Computed values

Within r2SCAN, the complex formed by a substitutional F impurity at the O site and a substitutional N impurity at the O site (F_O–N_O) in A-type La2O3 (charge 0, on the O site with 6 La at 2.73 Å and the O site with 4 La at 2.37 to 2.45 Å, atom: O with 4 La at 2.31 to 2.46 Å, 4.9 Å from the defect) is found to have a ground-state partial charge on oxygen from Bader analysis of -1.36 e and a shift in the QTAIM atomic charge of O from its value in the defect-free crystal of 0.00 e.
Within r2SCAN, the complex formed by a substitutional Hf impurity at the Zr site and an interstitial H atom (Hf_Zr–H_i) in monoclinic ZrO2 (charge +1, atom: O with 1 H at 0.98 Å, 1 Hf at 2.18 Å, 2 Zr at 2.22 to 2.31 Å and 1 O at 2.60 Å, 1.0 Å from the defect) is found to have a ground-state partial charge on oxygen from Bader analysis of -1.33 e and a shift in the QTAIM atomic charge of O from its value in the defect-free crystal of -0.03 e.